Computed values

A zinc atom occupying a cobalt lattice site in Sc₄IrCo₂ (space group R-3m) (1 in 8) was studied in PBEsol, where its substitution energy equals -0.25 eV.
A neutral sulfur vacancy defect (site 8 of 8) in ZrWMo₂S₈ (space group P3m1) (36-atom cell) was studied in r2SCAN+rVV10, where its density of electronic states g(E) within roughly 0.4 eV on either side of the Fermi level equals 0.191 states/eV per atom.
The (10-11) surface plane of SrMn₂F₆ (space group P-31m) (7.0 Å film) was studied in PBEsol+DMFT, where its largest screened d-shell local moment in the paramagnetic phase equals 4.919 μB and its max. instantaneous d moment equals 4.927 μB.
Within r2SCAN-L, CaNi₄Al₈ (space group C2/m) is found to have a density of electronic states g(E) within roughly 0.4 eV on either side of the Fermi level of 0.339 states/eV per atom.
Within MS-PBEl, the (001) surface plane of HfTe₂Cl₂ (space group C2/m) (12.9 Å film) is found to have a conduction band minimum below the vacuum level of 4.53 eV.
Pb substituting for Si in A15 Nb3Si (space group Pm-3n) (1 in 16) was studied in r2SCAN+SOC, where its density of electronic states g(E) within roughly 0.4 eV on either side of the Fermi level equals 0.985 states/eV per atom.
The (11-20) surface plane of SrPtSb (space group P-6m2) (11.3 Å film) was studied in r²SCAN, where its E_vac − E_F equals 3.83 eV.
Within PBEsol, a (110) film of TaPt (about 9 Å thick ({11-22} on the underlying hexagonal axes)) is found to have an a of 4.947 Å, a b of 14.10 Å, a mean NN distance of 2.665 Å and a separation of the outermost nuclei along the surface normal of 8.070 Å.
Within PBEsol, Ga₄NPAs₂ (space group I-42m) is found to have a bulk elastic modulus of 90 GPa.
A neutral aluminum vacancy defect (next to 4 P) in Ga₃Al₃P₄As₂ (space group Cm) (36-atom cell) was studied in optB88-vdW (remark: doubtful), where its total spin moment m_s of the cell equals 1.078 μB.
Within r2SCAN+D3(BJ), a lead atom occupying a vanadium lattice site in 1T-VSe₂ (11.1% Pb) is found to have a density of electronic states g(E) within roughly 0.4 eV on either side of the Fermi level of 0.481 states/eV per atom, a DOS spin polarization near E_F of 56.29 %, a total spin moment m_s of the cell of 8.706 μB and a largest atomic spin magnetic moment of 1.716 μB.
CoPt8 (space group I4/mmm) was studied in PBEsol, where its lowest Γ-point phonon frequency excluding acoustic modes (imaginary reported as negative) equals 92.66 cm^-1.
A neutral iron vacancy defect in BaMnFeAs₂ (space group I-4m2) (25-atom cell) was studied in r²SCAN, where its largest atomic spin magnetic moment equals 3.893 μB.
Within WC, the (110) surface plane of MgHN (space group Ama2) (8.8 Å film) (remark: doubtful: it includes the strain energy of another functional's geometry) is found to have an E_surf of 1.05 J m⁻².
Within r²SCAN, the (001) surface plane of La₂HfZrPt₂ (space group Ibam) (4.7 Å film) is found to have a mean NN distance of 2.603 Å, a vertical distance between the film's topmost and bottommost nuclei of 2.894 Å and a minimum interatomic distance of 2.523 Å.
Within vdW-DF2, BaCu2P2 (space group I4/mmm) is found to have a computed energy gap of 0.00 eV.
Within HISS, a (001) film of FeRh₂Al₈ (about 11 Å thick (on the ordered crystal's own axes), with In for the outermost Al) is found to have a density of electronic states g(E) within roughly 0.2 eV on either side of the Fermi level of 0.178 states/eV per atom.
Within Stillinger-Weber (force field), Hg2SSe (space group I-42d) is found to have an isotropic shear modulus μ (Hill approximation) of 21.31 GPa, a Young's modulus (Voigt–Reuss–Hill average) of 57.10 GPa, a second-order elastic constant C11 of 80.66 GPa, a second-order elastic constant C12 of 48.62 GPa, a second-order elastic constant C13 of 48.76 GPa and a second-order elastic constant C33 of 80.75 GPa.
Within r²SCAN, the (100) surface plane of LaPt₂Zn₄ (space group P4₂/mnm) (11.3 Å film) is found to have an E_vac − E_F of 4.09 eV.
Within r²SCAN, a neutral As vacancy in Ga4NP2As (space group P3m1) (32-atom cell, from the pure elements) is found to have a formation energy E_f of 2.71 eV.
The (100) surface of CuIn2AsS2 (space group I-4m2) (10.2 Å film) was studied in HSE06, where its computed minimum direct band gap equals 0.241 eV.
Within PBEsol, the (11-20) surface of HfZrSbAs (space group P-6m2) (7.7 Å film) is found to have a density of electronic states g(E) within roughly 0.2 eV on either side of the Fermi level of 0.692 states/eV per atom.
The (100) surface plane of Pd₄Ge (space group Cmmm) (4.0 Å film) was studied in HSE06, where its E_vac − E_F equals 4.79 eV.
Within r²SCAN, LuAlLa6O2 (space group Pmma) is found to have a V/N of 26.6 Å3/atom.
The (010) surface plane of Ag₂AlTe₃ (space group Cc) (13.3 Å film) was studied in PBEsol, where its E_vac − E_F equals 5.34 eV.
A neutral ruthenium antisite on the gallium site in Ru₂PtGa₄ (space group I4/mmm) (28-atom cell) was studied in r²SCAN, where its mean outward NN displacement Δr around the defect equals 0.075 Å and its maximum displacement of a host atom from its unrelaxed position equals 0.203 Å.
The (010) surface of BaSi2 (space group C2/m) (6.3 Å film) was studied in r²SCAN, where its E_vac − E_VBM equals 2.61 eV.
Within PBEsol, a platinum atom occupying a nickel lattice site (next to 2 Cu, 6 Fe and 4 Ni) in Fe₅Ni₆Cu (space group Cmmm) (1 in 18) is found to have a density of electronic states g(E) within roughly 0.4 eV on either side of the Fermi level of 0.842 states/eV per atom, a DOS spin polarization near E_F of -39.66 %, a total spin moment m_s of the cell of 49.84 μB and a largest atomic spin magnetic moment of 2.652 μB.
A boron atom occupying a carbon lattice site (next to 1 Mo and 1 W) in La₂WMoC₃ (space group Cm) (6.67% B) was studied in HSE06, where its density of electronic states g(E) within roughly 0.4 eV on either side of the Fermi level equals 0.341 states/eV per atom.
A silver atom occupying a platinum lattice site in PtPdSn₄ (space group P4/mmm) (1 in 4) was studied in PET-OMat-S (machine-learned potential), where its substitution energy equals 1.60 eV.
Within SG4, Zr₅Ga₂C₃ (space group C2/m) is found to have a density of electronic states g(E) within roughly 0.4 eV on either side of the Fermi level of 0.337 states/eV per atom.
Within HSE06, the (11-20) surface plane of YAgAl (space group P-6m2) (9.1 Å film) (remark: doubtful: the cells may differ in a second way, such as a distortion that only some of them made, so their differences needn't come from the stated change) is found to have a density of electronic states g(E) within roughly 0.2 eV on either side of the Fermi level of 0.603 states/eV per atom.